{"compound": "CrMnAs", "space_group": "P4/nmm, tetragonal", "system": "Zn_Mn defect, 1 of 8 replaced", "method": "SevenNet-0 (machine-learned potential)", "remark": "doubtful", "substitution energy [eV]": 0.4}
{"compound": "YCoSn (100) surface", "space_group": "Pnma, orthorhombic", "system": "10.8 Å thick film", "method": "MACE-MPA-0 (machine-learned potential)", "surface energy [J/m²]": 1.4}
{"compound": "Au4In2Sb", "space_group": "P21/m, monoclinic", "system": "Va_Au (q = 0) defect (8-fold site), relative to the pure elements, supercell of 28 atoms", "method": "DFT (r2SCAN)", "formation energy [eV]": 0.5}
{"compound": "ordered Ga2.5Al1.5N3As", "space_group": "P3m1, trigonal", "method": "DFT (LDA)", "density of states within about 0.4 eV of the Fermi level [states/eV per atom]": 0.116}
{"compound": "TaNi2Te3", "space_group": "P21/m, monoclinic", "system": "two-dimensional (2D) nanosheet, thickness of 2 layers", "method": "MS1", "calculated band gap [eV]": 0.0}
{"compound": "CdAl4SbAs3Se", "space_group": "Pm, monoclinic", "method": "B1WC", "calculated band gap [eV]": 1.7}
{"compound": "Na2PtTe2", "space_group": "Cmc21, orthorhombic", "method": "OFR2", "calculated widest gap near the Fermi level [eV]": 0.798, "calculated gap between filled and empty levels [eV]": 0.798}
{"compound": "Mn9Si2Ge", "space_group": "P-3m1, trigonal", "method": "DFT (r2SCAN)", "magnetic moment [μB per atom]": 2.2}
{"compound": "YbHg", "space_group": "Pm-3m, cubic", "system": "Yb_Hg (q = 0) defect, 32 atoms per supercell", "method": "r2SCAN+D4", "remark": "doubtful: the average over energy may be far from the value at the Fermi level itself, and can even change the other way", "density of states within about 0.4 eV of the Fermi level [states/eV per atom]": 4.956}
{"compound": "BeHg3S4", "space_group": "Amm2, orthorhombic", "method": "DFT (r2SCAN)", "density [g/cm³]": 6.735, "mean distance to the nearest neighbour [Å]": 2.343, "lattice constant a [Å]": 3.962, "lattice constant b [Å]": 8.024, "lattice constant c [Å]": 11.46, "mean distance from S to its 4 nearest neighbours [Å]": 2.468}
{"compound": "C15 YbPt2", "system": "Cu_Pt defect, 1 of 16 replaced", "method": "DFT-PBEsol", "substitution energy [eV]": 0.8}
{"compound": "Li2PdI6", "space_group": "P-31m, trigonal", "method": "HSE06+D3", "lattice constant a [Å]": 7.041, "lattice constant c [Å]": 7.033, "density [g/cm³]": 4.849, "mean distance to the nearest neighbour [Å]": 2.729, "mean spacing of the layers [Å]": 7.033}
{"compound": "Pb3Ti2SnO9", "space_group": "Pmm2, orthorhombic", "method": "rVV10", "calculated widest gap near the Fermi level [eV]": 2.027, "calculated gap between filled and empty levels [eV]": 2.027}
{"compound": "cinnabar (HgS)", "space_group": "P3221", "system": "Cd substituting for Hg, 16.7% Cd", "experiment": "undoped HgS (P3121): band gap 2.0 eV (red form)", "method": "rev-vdW-DF2", "calculated widest gap near the Fermi level [eV]": 1.103, "calculated gap between filled and empty levels [eV]": 1.103}
{"compound": "beryllium diphosphide", "space_group": "P41212, tetragonal", "method": "DFT (r2SCAN)", "calculated smallest direct gap [eV]": 1.660}
{"compound": "In3GaBi4", "space_group": "P-43m", "system": "Si substituting for Ga, 1 in 4", "method": "DFT-PBEsol", "density of states within about 0.4 eV of the Fermi level [states/eV per atom]": 0.520}
{"compound": "Ta8W (100) surface", "space_group": "I4/mmm, tetragonal", "system": "9.8 Å thick film", "method": "DFT (r2SCAN)", "surface energy [J/m²]": 2.7}
{"compound": "Pt2Ni3Al5", "space_group": "P4/mmm", "system": "(110) surface, 6.3 Å film", "method": "optPBE-vdW", "density of states within about 0.2 eV of the Fermi level [states/eV per atom]": 0.455}
{"compound": "Pb2CdSTe2 (11-20) surface", "space_group": "P-3m1, trigonal", "system": "4.3 Å thick film", "method": "EV93", "electron affinity [eV]": 3.1}
{"compound": "Ca4Ag3Ge", "space_group": "R-3m, rhombohedral", "system": "Si_Ge defect, 1 of 4 replaced", "method": "DFT (r2SCAN)", "lattice constant a [Å]": 5.150, "lattice constant c [Å]": 25.61, "mean distance from the doped site to its 8 nearest neighbours [Å]": 3.126, "change in volume per atom [%]": -0.136}
{"compound": "HfTa2C2 (010) surface", "space_group": "Immm, orthorhombic", "system": "6.5 Å thick film", "method": "vdW-DF3-opt1", "remark": "doubtful: it includes the strain energy of another functional's geometry", "surface energy [J/m²]": 2.5}
{"compound": "Ir2CoNi", "system": "film with its surfaces parallel to the (100) planes, thickness ≈ 7 Å, Fe substituted for the outermost Co", "method": "HSE12", "remark": "doubtful", "magnetic moment [μB per atom]": 1.1}
{"compound": "Mg3HfAu4 (110) surface", "space_group": "P4/mmm, tetragonal", "system": "11.4 Å thick film", "method": "DFT (r2SCAN)", "mean distance to the nearest neighbour [Å]": 2.809, "distance between the film's outermost nuclei [Å]": 9.383, "shortest distance between two atoms [Å]": 2.750}
{"compound": "Sc3Cu3SiGe2", "space_group": "P-62m", "system": "(10-10) surface, 5.6 Å film", "method": "DFT (r2SCAN)", "density of states within about 0.2 eV of the Fermi level [states/eV per atom]": 0.420}